DFT results

Cu (copper) in Fm-3m, #225, ruthenium as a solute on the (111) face, surface: unreconstructed (557), step type: A, terrace width: 12.4 Å, step length per Ru: 7.6 Å, substitution site: step-foot Cu (top layer) | RPBE on rescaled PBEsol geometries | Ru magnetic moment 0.0 μ_B
gaseous RhBr(CO)3⁺, cation of: bromotricarbonylrhodium | ωB97M-V//ωB97X-D3(BJ) | GS spin multiplicity 2
Ti-site-substituted SrTiO₃ in the perovskite structure (1 Zr per 4 f.u.), coherently strained (001) film, biaxial ε∥ = +1%, P1 symmetry, referred to pseudocubic axes with b ≥ a | PBEsol on r2SCAN+rVV10 geometries (remark: not checked against measurements; for one orientation of the dopants) | average Born effective charge of Sr along the a axis 2.54 e | site-averaged b-axis Born effective charge of strontium 2.54 e | site-averaged BEC of Sr along c 2.54 e | average Born effective charge of Zr along the a axis 6.45 e | site-averaged b-axis Born effective charge of zirconium 6.45 e | site-averaged BEC of Zr along c 6.56 e
Ir (iridium) in Fm-3m, #225, shear plane (111), shear direction [1-10], remaining stresses zero | DFT-r2SCAN | elastic strain energy per atom at a shear strain of 1.4% 1.9 meV/atom | elastic strain energy per atom at a shear strain of 3.5% 11.6 meV/atom | elastic strain energy per atom at a shear strain of 7% 45.7 meV/atom | elastic strain energy per atom at a shear strain of 10.5% 98.9 meV/atom
fluorinated α-Al2O3(0001), with 15.3 F per nm², ligand transfer F* + TiCl4 → Cl* + TiFCl3, which hands Cl to a top Al atom (originally bonded to 3 O and 3 F), 1.37 nm² cell | rev-vdW-DF2//r2SCAN+rVV10 (remark: not checked against measurements; a surface atom is also pulled from its site; the product has a lower form) | net reaction energy including product desorption, relative to the separated reactants 2.55 eV | desorption energy (E_des) of the gas-phase product 1.16 eV
titanium in place of an tungsten atom in amorphous W₂C, site-averaged | PBEsol on r2SCAN geometries (remark: not checked against measurements; a learned potential made the glass; sites were chosen for an easy hop of the host's atom) | binding energy to a neighboring W vacancy (positive = attractive) -0.06 eV | hopping barrier to a neighbouring vacant W site 0.54 eV | Ea(vacancy hop) − Ea(W self-hop), from barrier difference minus vacancy binding -0.33 eV
molybdenite (molybdenum disulfide) in P6₃/mmc, #194, Tiᵢ center | DD-RSH-CAM (remark: this charge state isn't settled) | r_min(Ti–S), charge state q = +3 2.44 Å | r_min(Ti–S), charge state q = +2 2.48 Å | r_min(Ti–S), charge state q = 0 2.46 Å | r_min(Ti–S), charge state q = -2 2.46 Å
bcc-Mo(110)/Cl/bcc-Mo(110) with an interfacial Cl areal density of 3.6 nm⁻², stacking from bottom to top, close-packed rows parallel | DFT-r2SCAN (remark: an idealized interface) | average Bader charge of Cl atoms in the interlayer -0.78 e | nearest-neighbor Cl-Mo distance (shortest) 2.41 Å
Mn substituting for Ru at the RuAl(110)/N-terminated TiN(111) coincidence interface, Ru-site substitutional solute 0.9 Å off the interface plane, 1 solute per 1.64 nm², 13:21 surface-cell ratio, 11.3° in-plane rotation, TiN under 1.7% and -1.2% strain | DFT-r2SCAN (remark: not checked against measurements; an idealized interface, with no sites tried inside the TiN) | segregation energy relative to a substitutional site in bulk RuAl (negative = favorable segregation) -0.66 eV
dissociative electron capture by gaseous TiH₂ to give TiH + H⁻ | r2SCAN-D4//ωB97X-D3(BJ) (remark: not checked against measurements) | thermochemical threshold Eth(0 K) 1.91 eV
A-lanthanum oxide, Sn_La center, q = -1 | DFT-r2SCAN (remark: such values missed their lab check) | O 1s XPS binding energy shift from the pristine host (initial-state approximation, one atom 2.2 Å away from the defect center) 0.07 eV | mean initial-state O 1s binding energy shift of 3 atoms at 2.3 Å from the defect centre, relative to the pristine crystal -0.05 eV | O 1s XPS binding energy shift from the pristine host (initial-state approximation, one atom 3.1 Å away from the defect center) -0.34 eV | mean initial-state O 1s binding energy shift of 2 atoms at 3.2 Å from the defect centre, relative to the pristine crystal -0.33 eV | O 1s XPS binding energy shift from the pristine host (initial-state approximation, one atom 3.8 Å away from the defect center) -0.09 eV | O 1s XPS binding energy shift from the pristine host (initial-state approximation, one atom 5.5 Å away from the defect center) -0.13 eV
cubic aluminum arsenide, B_Al center, electrically neutral | r2SCAN + T-matrix and Boltzmann transport (remark: this method missed its lab check) | lattice thermal conductivity at 300 K for a defect concentration of 1 × 10¹⁷ cm⁻³ 100 W/(m K) | lattice thermal conductivity (LTC) with 1 × 10^18 defects/cm^3 at T = 300 K 99.1 W/(m K) | κph (T = 300 K, n_def = 1 × 10¹⁹ cm⁻³) 89.4 W/(m K) | phononic thermal conductivity at 300 K with 1 × 10²⁰ defects per cubic centimeter 57.1 W/(m K) | phononic thermal conductivity at 300 K with 1 × 10²¹ defects per cubic centimetre 25.7 W/(m K)
bare Co(0001) surface, bis(ethylcyclopentadienyl)ruthenium adsorbed on a full inhibitor layer of ethanol (bound by EtOH → C2H5O* + ½ H2; 5.4 per nm²), less one molecule per cell,, supercell area 1.47 nm², p_gas = 10 Pa | transition-state theory on r2SCAN+rVV10 (remark: not checked against measurements; the reference layer relaxed to a lower form; with estimated vibrations) | log10 of the equilibrium site occupancy (fraction of sites) by the intact molecule at 250 °C, neglecting reactions -9.4
(2×2)-O_hcp/Ru(0001) at θ_O = 0.25, surface Ru atom (bonded to H, O and 9 Ru; 1.2 Å below the adsorbate-free surface's top heavy atom) beside reacted PhSH (split into C6H5S (on O and Ru) and H (on Ru)), areal coverage of 0.99 per square nanometer | r2SCAN on r2SCAN+rVV10 geometries (remark: other products may be lower) | ground-state Bader charge of Ru 0.31 e | atoms-in-molecules (AIM) charge on Ru with the core vacancy present and its charge counted -0.02 e
wz-AlN with a cation-site Sc concentration of 41.7%, (0001) film with εxx = εyy = -2% in the film plane, one Al₂₈Sc₂₀N₄₈ SQS supercell, all dipoles reversed together via the layered hexagonal structure | DFT-PBEsol (remark: the same calculation in r2SCAN+rVV10 missed its lab check; real films switch at far lower fields) | Ec (intrinsic, max. path slope, forward) 22.9 MV/cm | homogeneous-switching coercive field from the path's steepest slope, backward 23.1 MV/cm
gas-phase ion-pair formation e⁻ + ZrCl(OMe) → Zr(OMe)⁺ + Cl⁻ + e⁻ | PBE0-D3(BJ)//ωB97X-D3(BJ) (remark: not checked against measurements; a ground state's spin is unsure) | thermochemical threshold Eth(0 K) 7.57 eV
gas-phase reaction MoCpMe(CO)3 + H2 → MoHMe(CO)3 + CpH | PBE0-D3(BJ) (remark: not checked against measurements) | ΔH(298 K) of reaction 232.1 kJ/mol | ΔS of reaction at T = 298 K and p = 1 bar 86 J/(mol K)
IrH₂F + F⁺ + 2e⁻ channel in the electron ionization of gas-phase IrH₂F₂ | PBE0-D3(BJ)//ωB97X-D3(BJ) (remark: not checked against measurements) | thermochemical threshold Eth(0 K) 21.57 eV
t-Hf₀.₂₅Zr₀.₇₅O₂ (space group P42/nmc) with uncompensated vacancies on 6.25% of the O sublattice, zero external stress, random alloy modelled by one Zr₂₄Hf₈O₆₀ SQS | r2SCAN+rVV10 (remark: not checked against measurements) | average high-frequency dielectric constant ε∞ 5.98
process e⁻ + SiCl₂(OSiH₃) → SiCl₂⁻ + SiH₃O (DEA, gas phase) | CCSD(T)//ωB97X-D3(BJ) (remark: not checked against measurements) | thermochemical threshold Eth(0 K) 2.68 eV
native copper oxide modeled as Cu₂O(100) with 5.6 bridging OH nm⁻², bis(dimethylamino)dimethylsilane adsorbed, cell footprint 1.43 nm² | HSE06-D3(BJ)//r2SCAN+rVV10 (remark: not checked against measurements) | adsorption energy of the intact molecule, negative when bound -1.10 eV
amorphous InGaZnO4 (cooled at 3 K/ps), Ga atom (neighbours O at 1.92, 1.97, 2.00, 2.02 and 2.06 Å; H at 1.72 Å; nearest metal Ga at 2.96 Å; 1.72 Å from the defect) at interstitial H (charge -1; as H on metal; nearest metals Ga at 1.7 Å, Zn at 1.8 Å, Ga at 2.5 Å, In at 2.9 Å and In at 3.2 Å) | HSE06 on r2SCAN geometries (remark: such values missed their lab check; a learned potential made the glass; usually not the lowest form at this charge) | ⁷¹Ga NMR quadrupolar coupling parameter C_Q -7.2 MHz | quadrupolar asymmetry parameter ηQ 0.47
[Ru(C₄H₄NO₂)(H₂O)₅]²⁺ in aqueous solution, octahedral, doublet, ligand bound by 1 amide N; ligand, in any protonation state: succinimidate | B3LYP-D4/C-PCM with no outer waters | highest vibrational wavenumber in the harmonic approximation 3791 cm^-1
AlMe2Cl adsorbed on fluorinated anatase TiO2(101), with 5.2 terminal F and 5.2 bridging F per nm², coverage 0.86 × 10¹⁴ cm⁻², molecular state | RPA@PBEsol//r2SCAN+rVV10 (remark: not checked against measurements; counts from the monomer, though the vapour can be largely dimers; a bond of the surface opens) | E_slab+ads − E_slab − E_ads,free -0.70 eV